First-principles data

compound  space group  system  theory  remark  result
In5Sr(100) surface  Cmmm  d_slab = 4.7 Å  HISS  doubtful  density of states within about 0.2 eV of the Fermi level 0.504 states/eV per atom
AlMoO8Sr4  Cmmm  V_O⁰ (next to 1 Al), simulation box of 28 atoms  DFT-r2SCAN  doubtful: the result may have an error that comes from the set-up or the analysis  mean outward shift of the defect site's first shell of neighbours 0.301 Å
MgO2Zn(100) surface  P-4m2  d_slab = 14.6 Å  HISS  -  electron affinity 2.78 eV
Au2InSn3  P-6m2  Sb_Sn (site 4 of 4), 1 in every 18 substituted  DFT-r2SCAN  -  lattice constant a 4.383 Å; lattice constant c 18.03 Å; mean distance from the doped site to its 6 nearest neighbours 2.917 Å; change in volume per atom 0.059 %
AuFeSc2  P4/mmm  V_Sc⁰, simulation box of 32 atoms  DFT-r2SCAN  -  mean outward shift of the defect site's first shell of neighbours -0.026 Å; largest shift of a host atom 0.340 Å
Al3Ta2(100) surface  Fdd2  d_slab = 4.6 Å  DFT-r2SCAN  -  density of states within about 0.2 eV of the Fermi level 0.565 states/eV per atom
Hf2Pt2S3Se5  -  V_Se⁰ (site 3 of 3) in a sheet, 36-atom supercell, elemental reference states  DFT-r2SCAN  -  formation energy 1.68 eV
CoSc3Zn2(110) surface  P4/mmm  d_slab = 9.0 Å  HISS  -  magnetic moment 0.09 μB/atom